1. Ag3/Ru(0001), lowest-lying isomer found, unreacted with the support: RPBE (remark: the same calculation in r2SCAN+rVV10 missed its lab check) energy gain per atom on clustering of isolated adatoms (positive if clustering is favorable) 0.03 eV, single-atom removal energy, referenced to an isolated adatom on the surface 0.06 eV, energy per atom above the bulk-metal reference -0.16 eV, cluster binding energy per atom with respect to atoms in vacuum (> 0 if bound) 2.17 eV
2. 2-atom tungsten cluster adsorbed on θ-TaN(0001) whose next N sites are all filled by NH, lowest-lying isomer found, unreacted with the support: RPBE (remark: the same calculation in r2SCAN+rVV10 missed its lab check; rests on an intact structure that is metastable against reacting with the surface; an idealized termination) energy gain per atom on clustering of isolated adatoms (positive if clustering is favorable) 0.25 eV, single-atom removal energy, referenced to an isolated adatom on the surface 0.51 eV, energy per atom above the bulk-metal reference 3.83 eV, cluster binding energy per atom with respect to atoms in vacuum (> 0 if bound) 3.83 eV